Computed values

According to PET-OMat-S (machine-learned potential), Si3Ge3N8 (Pm) (+1.2% biaxial strain in the (001) plane) has a strain energy of 3.784 meV atom⁻¹ and a mean in-plane stress (negative in compression) of 4.365 GPa.
According to MACE-MPA-0 (machine-learned potential), Ga$_{2}$InScO$_{6}$ (R3, #146) (+0.8% (0001) biaxial strain) has a strain energy of 1.577 meV atom⁻¹ and a mean in-plane stress (negative in compression) of 2.792 GPa.
According to EAM (force field), Fe$_{8}$MoW$_{3}$ (P3m1, #156) (+2% (10-10) biaxial strain) has a strain energy of 12.53 meV atom⁻¹ and a mean in-plane stress (negative in compression) of 7.698 GPa.
According to GFN1-xTB (tight binding), Ti2NbVN4 (C2/m) (+2.4% biaxial strain in the (001) plane) has a strain energy of 13.87 meV atom⁻¹ and a mean in-plane stress (negative in compression) of 9.859 GPa.
According to SevenNet-0 (machine-learned potential), Zn2SnGeO6 (R3) (+0.8% biaxial strain in the (10-10) plane) has a strain energy of 1.236 meV atom⁻¹ and a mean in-plane stress (negative in compression) of 2.257 GPa.
At the EAM (force field) level, cubic Laves phase Fe$_{2}$Zr (under uniaxial strain of -2.25% in the [110] direction, other dimensions fixed) shows a strain energy of 7.735 meV atom⁻¹ and a uniaxial stress (+ tensile, − compressive) of -8.138 GPa.
At the PBE+D3(BJ) level, MgSn3Zn2O6 (Pm) (-1% biaxial strain in the (001) plane) shows a strain energy of 1.189 meV atom⁻¹ and a mean in-plane stress (negative in compression) of -1.084 GPa.
At the GGA-PBEsol level, a two-dimensional crystal of As$_{2}$Te$_{3}$ (arsenic(III) telluride) (+0.75% uniaxial strain along the shortest lattice vector) shows a strain energy of 0.225 meV atom⁻¹ and a uniaxial stress as force per unit width (positive for tension) of 0.306 N/m.
At the PET-OMat-S (machine-learned potential) level, ZnNi$_{4}$O$_{5}$ (Immm, #71) (-0.75% (001) biaxial strain) shows a strain energy of 1.018 meV atom⁻¹ and a mean in-plane stress (negative in compression) of -2.318 GPa.
At the MACE-MPA-0 (machine-learned potential) level, FeSb$_{3}$ (iron triantimonide) (Im-3, #204) (uniaxial strain ε = -1.6% along [111]) shows a strain energy of 1.854 meV atom⁻¹ and a uniaxial stress (+ tensile, − compressive) of -1.508 GPa.
According to EAM (force field), D022 tantalum trialuminide (uniaxial strain ε = -2% along [110]) has a strain energy of 3.247 meV atom⁻¹ and a uniaxial stress (+ tensile, − compressive) of -3.214 GPa.
According to GGA-PBEsol, a two-dimensional crystal of NiRuCl$_{6}$ (in-plane ε$_{xx}$ = ε$_{yy}$ = +1%) has a strain energy of 0.928 meV atom⁻¹ and an avg. in-plane σ$_{2D}$ (tension > 0) of 0.582 N/m.
According to DFT-LDA, SiCO$_{4}$ (P2$_{1}$, #4) (ε$_{biax}$ = +2.4% in the (010) plane, all other strains zero) has a strain energy of 6.889 meV atom⁻¹ and a mean in-plane stress (negative in compression) of 4.419 GPa.
At the MACE-MPA-0 (machine-learned potential) level, Zn$_{2}$CdO$_{3}$ (Cmc2$_{1}$, #36) (-1% (001) biaxial strain) shows a strain energy of 1.418 meV atom⁻¹ and a mean in-plane stress (negative in compression) of -1.663 GPa.
At the MACE-MPA-0 (machine-learned potential) level, ZrSc$_{2}$BaS$_{4}$ (C2/m, #12) (+0.75% (001) biaxial strain) shows a strain energy of 0.952 meV atom⁻¹ and a mean in-plane stress (negative in compression) of 0.903 GPa.
At the DFT-LDA level, GaIn$_{3}$Se$_{3}$S (P3m1, #156) (+1.5% (0001) biaxial strain) shows a strain energy of 3.123 meV atom⁻¹ and a mean in-plane stress (negative in compression) of 1.145 GPa.
At the PET-OMAD-S+D3(BJ) (machine-learned potential) level, Si2N2O (Cmc21) (+0.5% uniaxial strain along [001]) shows a strain energy of 0.257 meV atom⁻¹ and a uniaxial stress (+ tensile, − compressive) of 1.398 GPa.
At the r²SCAN level, Al$_{2}$InScN$_{4}$ (I-4, #82) (under uniaxial strain of +2.4% in the [001] direction, other dimensions fixed) shows a strain energy of 4.646 meV atom⁻¹ and a uniaxial stress (+ tensile, − compressive) of 4.983 GPa.
At the GGA-PBE level, K$_{2}$NaAlF$_{6}$ (dipotassium sodium hexafluoroaluminate) (Fm-3m, #225) (-1% (111) biaxial strain) shows a strain energy of 0.833 meV atom⁻¹ and a mean in-plane stress (negative in compression) of -0.942 GPa.
According to MACE-MPA-0 (machine-learned potential), Al3NPSb (P3m1) (+1.5% uniaxial strain along [11-20]) has a strain energy of 0.677 meV atom⁻¹ and a uniaxial stress (+ tensile, − compressive) of 0.758 GPa.
At the GGA-PBEsol level, Zn$_{2}$MgO$_{3}$ (P3m1, #156) (-2% (0001) biaxial strain) shows a strain energy of 6.403 meV atom⁻¹ and a mean in-plane stress (negative in compression) of -4.386 GPa.
At the GGA-PBEsol level, CdZnO2 (P-4m2) (-1.5% uniaxial strain along [100]) shows a strain energy of 0.778 meV atom⁻¹ and a uniaxial stress (+ tensile, − compressive) of -1.212 GPa.
According to PBE+D3(BJ), InGa3As4 (Cm) (+1.6% biaxial strain in the (100) plane) has a strain energy of 5.443 meV atom⁻¹ and a mean in-plane stress (negative in compression) of 2.121 GPa.
At the CHGNet 0.3.0 (machine-learned potential) level, VTiNb$_{2}$O$_{8}$ (Cm, #8) (uniaxial strain ε = +0.75% along [001]) shows a strain energy of 0.202 meV atom⁻¹ and a uniaxial stress (+ tensile, − compressive) of 0.673 GPa.
According to GGA-PBE, Si$_{2}$CGe (R3m, #160) (-1% (0001) biaxial strain) (remark: doubtful) has a strain energy of 1.320 meV atom⁻¹.
According to SevenNet-0+D3(BJ) (machine-learned potential), In$_{5}$BN$_{4}$P$_{2}$ (P3m1, #156) (+2% (0001) biaxial strain) has a strain energy of 5.100 meV atom⁻¹ and a mean in-plane stress (negative in compression) of 2.439 GPa.
At the MACE-MPA-0 (machine-learned potential) level, RhCo (R-3m) (-2% biaxial strain in the (11-20) plane) shows a strain energy of 15.11 meV atom⁻¹ and a mean in-plane stress (negative in compression) of -9.627 GPa.
According to CHGNet 0.3.0 (machine-learned potential), wurtzite manganese mononitride (ε$_{biax}$ = +2% in the (0001) plane, all other strains zero) has a strain energy of 4.521 meV atom⁻¹ and a mean in-plane stress (negative in compression) of 3.172 GPa.
At the GGA-PBEsol level, a two-dimensional crystal of GeSe (germanium monoselenide) (in-plane ε$_{xx}$ = ε$_{yy}$ = +3%) shows a strain energy of 13.01 meV atom⁻¹ and an avg. in-plane σ$_{2D}$ (tension > 0) of 1.705 N/m.
According to rigid-ion Morse (force field), Li$_{8}$GeO$_{6}$ (R-3, #148) (+0.8% (0001) biaxial strain) has a strain energy of 0.809 meV atom⁻¹ and a mean in-plane stress (negative in compression) of 1.948 GPa.
At the MEAM (force field) level, MnFe3 (P4/mmm) (+1% biaxial strain in the (100) plane) shows a strain energy of 1.532 meV atom⁻¹ and a mean in-plane stress (negative in compression) of 2.075 GPa.
At the GGA-PBEsol level, Sc$_{3}$Y$_{2}$N$_{5}$ (C2/m, #12) (+3% (100) biaxial strain) shows a strain energy of 27.46 meV atom⁻¹ and a mean in-plane stress (negative in compression) of 11.34 GPa.